First-principles data

r2SCAN + T-matrix and Boltzmann transport run on 3C-SiC (F-43m), Li on Si's site, charge -1, 2 unpaired electrons, no free-carrier scattering (remark: this method missed its lab check on dopants that give free carriers; the defect's scattering is probably a little low; leaves out scattering by the defect's spin or reorientation; may not be converged in the phonon mesh; rough, as its electronic state depends on the k-points) finished: n_defect for a 10% reduction in κ_L at 300 K = 5.6e+18 cm^-3, n_defect for a 50% reduction in κ_L at 300 K = 8.9e+19 cm^-3
r2SCAN + T-matrix and Boltzmann transport run on zinc-blende Ge0.5Si0.5, Pt at an interstitial site (Pt_i), ordered approximant, zero net defect charge (remark: this method missed its lab check; may not be converged in the phonon mesh; the real, disordered material conducts heat much less well; rough, as an atom is too loosely held to be harmonic) finished: n_defect for a 10% reduction in κ_L at 300 K = 5.5e+17 cm^-3, n_defect for a 50% reduction in κ_L at 300 K = 1.5e+19 cm^-3
PBEsol (partly with r2SCAN force constants) + T-matrix and Boltzmann transport run on diamond (C), Mg on a lattice site (Mg_C), neutral defect with 2 unpaired electrons (remark: the same calculation in r2SCAN missed its lab check; leaves out scattering by the defect's spin or reorientation; rough, as its spin state depends on the k-points; sensitive to a small gap between the defect's levels) finished: n_defect for a 10% reduction in κ_L at 300 K = 5.4e+17 cm^-3, n_defect for a 50% reduction in κ_L at 300 K = 8e+18 cm^-3
r2SCAN + T-matrix and Boltzmann transport run on ZnInGaO4 (R3m), B on Zn's site, ordered model, charge +1, no free-carrier scattering, averaged over directions (remark: this method missed its lab check on dopants that give free carriers; the defect's scattering is probably a little low; the real, disordered material conducts heat much less well) finished: n_defect for a 50% reduction in κ_L at 300 K = 7.7e+20 cm^-3